DFT results

Mg$_{2}$BeHg$_{9}$S$_{6}$Te$_{6}$ [Cm, No. 8] | PBEsol | BeHg$_{3}$S$_{2}$Te$_{2}$–MgHg$_{3}$S$_{2}$Te$_{2}$ mixing energy (R3m endmembers as reference) -5.412 meV per atom
MgBe2Hg9S6Te6 [Cm] | PBEsol | BeHg$_{3}$S$_{2}$Te$_{2}$–MgHg$_{3}$S$_{2}$Te$_{2}$ mixing energy (R3m endmembers as reference) -6.992 meV per atom